Simulation summary

crystal & space group & system & theory & remark & result \\
\hline
gas-phase reaction TaF2 → TaF + F & - & - & a collision-limit estimate on ωB97M-V//PBE0-D3(BJ) & not checked against measurements; a ground state's spin is unsure; spin-orbit coupling is treated only roughly & log10 of an upper bound on the high-pressure rate constant in s⁻¹ (200 °C) -54.3; log10 of an upper bound on the high-pressure rate constant in s⁻¹ (300 °C) -42.0; log10 of an upper bound on the high-pressure rate constant in s⁻¹ (400 °C) -33.4 \\
O/Cu(111) (single adatom) & - & - & r²SCAN+rVV10 & - & distance to the nearest Cu atom (at its lowest site) 1.87 Å; height above the clean surface's outermost atom (at its lowest site) 1.16 Å; Bader charge (at its lowest site) -1.00 e; magnitude of its Hirshfeld spin moment (at its lowest site) 0.00 μB; energy in the hcp hollow less that in the fcc hollow 0.120 eV \\
yttrium-doped Al0.75Sc0.25N, rocksalt phase, doping level 2.08% of cation sites & - & σ = 0, single SQS configuration, Al35Sc12YN48 & r²SCAN+rVV10 & this method missed its lab check & energy relative to the wurtzite phase 170.2 meV per formula unit \\
a 2-atom Al cluster on monolayer WSe2 & - & lowest form found, unreacted with the surface & r²SCAN+rVV10 & this method missed its lab check & energy per atom relative to the bulk metal 2.33 eV; binding energy per atom against free atoms (positive if bound) 1.41 eV \\
monoclinic hafnium dioxide & P21/c & O self-interstitial, ground-state structure at each charge state q & HSE06 & not checked against measurements & transition level above valence band (0/-2) 2.51 eV; pressure coefficient of the transition level's height above the valence band (0/-2) -3 meV/GPa; pressure coefficient of the transition level's depth below the conduction band (0/-2) 3 meV/GPa \\
RhSi (rhodium monosilicide) & P213 & paired Rh and Si vacancies & PBEsol + transition-state theory with r²SCAN vibrations & the same calculation in r2SCAN missed its lab check on diffusion in compounds; a lower path may exist & log10 of the defect's own diffusion coefficient in cm²/s at 300 °C -14.1 \\
TMS-functionalized α-cristobalite SiO2(101) with 2.4 O-TMS and 2.4 OH per nm² & - & Cl atom (bonded to B; one of 3 alike) of intact adsorbed BCl3, adsorbed at a surface density of 0.61 × 10¹⁴ per cm² & PBEsol ΔSCF on r²SCAN+rVV10 geometries & not checked against measurements; one of several forms of this termination; at best metastable, as a reacted form is lower & core-level Cl 2p3/2 binding-energy shift (relative to Cl bonded to B in gaseous BCl3) -2.61 eV \\
α-aluminium oxide & R-3c & Au interstitial defect, N↑ − N↓ equivalent to 0 μB at q = +3 and 1 μB at q = +2, higher-lying local minimum at q = +2 & HISS & the same atoms are lower as another defect & mass-weighted displacement ΔQ between the charge states (+3/+2) 4.48 amu^½ Å; largest displacement of an atom between the charge states (+3/+2) 0.63 Å \\
substitutional C on the Si site 3.5 Å below the Ni-terminated δ-Ni2Si(100) surface & - & unit cell with b < a < c & BEEF-vdW on rescaled rev-vdW-DF2 geometries & the same calculation in rev-vdW-DF2 missed its lab check on pure metals; the clean slab may be magnetic & substitution energy (C taken from gaseous CH4 minus 2 H2, Si returned to solid Si) 4.37 eV \\
bare Co(0001) slab & - & surface Co atom (bonded to 9 Co, and to B of the adsorbate; level with the adsorbate-free surface's top heavy atom; one of 3 alike) beside reacted BCl3 (split into BCl (on Co) and 2 × Cl (on Co)), adsorbed at a surface density of 1.19 × 10¹⁴ per cm² & r²SCAN ΔSCF on r²SCAN+rVV10 geometries & its lab check passed, but had no case like this; its calibration, in a metal, may not carry over; other products may be lower; about the mean of a spin-split line & core-level Co 2p3/2 binding energy (from the Fermi level, calibrated to one measured line) 778.40 eV \\
InGaZnO4 & P2/m & Rh on Ga's site, Ga and Zn ordered in rows, charge +2, atom: Zn with 5 O at 1.95 to 2.27 Å, 3.4 Å from the defect & HSE06 ΔSCF on r²SCAN geometries & such values missed their lab check, which had only other elements & core-level Zn 2p binding-energy shift (relative to the perfect crystal) 0.91 eV \\
gaseous GaMe(OH2) & - & name: aqua(methyl)gallium & ωB97M-V//ωB97X-D3(BJ) & - & change in the cation's energy on relaxing from the neutral's geometry -0.37 eV \\
the aqueous equilibrium [WO2(C2H4O2)(OH)2(H2O)] + C2H4O2 ⇌ [WO2(C2H4O2)2(OH)2] + H2O & - & ligand, in any protonation state: acetate & ωB97M-V/SMD//B3LYP-D4 with 12 explicit outer waters plus a DLPNO-CCSD(T) correction found without them & not checked against measurements, and ωB97M-V/SMD's mean absolute error on binding constants is 1.8 log units & log10 of the equilibrium constant at 25 °C -0.6 \\
polar dissociation of an isolated HfClBr2 molecule to HfBr2⁺ and Cl⁻ by electron impact & - & - & CCSD(T)//ωB97X-D3(BJ) & not checked against measurements & thermochemical threshold energy at 0 K 9.08 eV \\
beryllium-doped HfO2 in the polar Pca2_1 phase, Be on 9.38% of cation sites with compensating V_O on 4.69% of O sites & - & σ = 0, single SQS configuration, Hf29Be3O61 & r²SCAN+rVV10 & the polar phase is strongly distorted; a more distorted form of the stress-free polar phase is lower & volume per cation site 32.84 Å³; mean polar displacement of the anions from their fluorite sites 0.240 Å \\
TiAl (titanium monoaluminide) & P4/mmm & γ-line for a rigid shift of 1/2[1-10] on the (111) plane, biaxially compressed by 2% in the plane & r²SCAN & - & slip vector length 2.756 Å \\
aqueous conversion of [CoF5(H2O)]²⁻ (octahedral, singlet) to [CoF5(H2O)]²⁻ (octahedral, quintet) & - & - & ωB97M-V/SMD//B3LYP-D4 with 12 explicit outer waters and a learned potential's vibrations & not checked against measurements; unsure by about 10 kJ/mol; a species may have a lower form & standard Gibbs energy change at 25 °C 4.0 kJ/mol \\
GaN, layered hexagonal, buckling suppressed by constraint, La dopant on 33.3% of cation sites & - & epitaxially strained to the (0001) plane of the wurtzite phase at 0% biaxial strain, single Ga32La16N48 SQS & r²SCAN+rVV10 & not checked against measurements & lattice constant a 3.431 Å; lattice constant c 6.000 Å \\
Os_W in free-standing monolayer 2H-WS2 & - & - & HSE06 & such sites, shapes and spins missed their lab check & net spin moment (charge +2) 0.0 μB; distance from the Os atom to its nearest neighbour, S (charge +2) 2.37 Å; Bader charge of the Os atom (charge +2) 0.58 e; net spin moment (charge +1) 1 μB; distance from the Os atom to its nearest neighbour, S (charge +1) 2.34 Å; Bader charge of the Os atom (charge +1) 0.61 e \\
In-Ga-Zn oxide (amorphous, 5:1:6 metal atomic ratio) & - & O atom (bonded to 2 In and 1 Zn at 1.86 to 2.08 Å), pristine, quenched model 1 & r²SCAN with semicore states & such values missed their lab check; a learned potential made the glass & quadrupole coupling C_Q of ¹⁷O 3.21 MHz \\
I abstraction from adsorbed cyclo[CH(SiI2)CHCHCHCH] giving adsorbed cyclo[CH(SiI)CHCHCHCH] and adsorbed I on Si-terminated C54-TiSi2(111) & - & - & r²SCAN+rVV10//rev-vdW-DF2 & not checked against measurements & reaction energy (each species adsorbed separately) -0.15 eV \\
gas-phase reaction TaI5 + H2O → TaI4(OH) + HI & - & - & transition-state theory on ωB97M-V//PBE0-D3(BJ) & not checked against measurements; the barrier from the reactants' complex may be much higher & log10 of the rate per molecule in s⁻¹ under 100 Pa of the co-reactant (200 °C) 0.9; log10 of the rate per molecule in s⁻¹ under 100 Pa of the co-reactant (300 °C) 1.2; log10 of the rate per molecule in s⁻¹ under 100 Pa of the co-reactant (400 °C) 1.4 \\
polar orthorhombic (Pca21) Hf0.5Zr0.5O2 with Y on 12.5% of the cation sites, Ce on 6.25% of the cation sites and compensating vacancies on 3.12% of the O sites & - & stress-free, one quasi-random Hf13Zr13Y4Ce2O62 cell, single domain, axis 1 the long one and 3 along the polarization as counted from fluorite & r²SCAN & not checked against measurements; the polar phase is strongly distorted; a more distorted form of the stress-free polar phase is lower; functionals disagree widely & piezoelectric constant e33 -0.36 C/m² \\
isolated Be⁰–As⁰ atom pair & - & lowest electronic state found, head-on collision, vs. center-of-mass energy & scalar-relativistic PBE0 & not checked against measurements & distance of closest approach (at 1 eV) 1.583 Å; distance of closest approach (at 3 eV) 1.473 Å; distance of closest approach (at 10 eV) 1.254 Å; distance of closest approach (at 30 eV) 0.989 Å; distance of closest approach (at 100 eV) 0.707 Å; distance of closest approach (at 300 eV) 0.505 Å \\